Simulation summary

ordered Hf₀.₅Zr₀.₅O₂ (Cmmm, No. 65), W_Hf center by r²SCAN -> QTAIM charge of the W atom with the defect in the +2 charge state 3.21 e, QTAIM charge of the W atom with the defect in the +1 charge state 2.85 e, QTAIM charge of the W atom with the defect in the 0 charge state 2.49 e, QTAIM charge of the W atom with the defect in the -1 charge state 2.10 e
ordered PbZr₀.₅Ti₀.₅O₃ (R3m, No. 160), W_Ti center by r²SCAN -> QTAIM charge of the W atom with the defect in the +2 charge state 3.18 e, QTAIM charge of the W atom with the defect in the +1 charge state 2.89 e, QTAIM charge of the W atom with the defect in the 0 charge state 2.65 e